Computed values

pristine Si0.5Ge0.5(100) with tilted dimers in a p(2×2) arrangement, reaction Si3H8 → SiH(SiH3)2* + H*, simulation cell cross-section 1.22 nm²
functional: r2SCAN+rVV10
remark: one random arrangement of the alloy
Si-Ge distance at the transition state (a bond that the reaction forms): 2.90 Å
H-Si distance at the transition state (a bond that the reaction forms): 1.63 Å
Si-H distance at the transition state (a bond that the reaction breaks): 1.70 Å
lower bound on the transition state's imaginary frequency: 103 cm-1
zero-point correction to the transition-state energy (relative to the separated reactants): -0.03 eV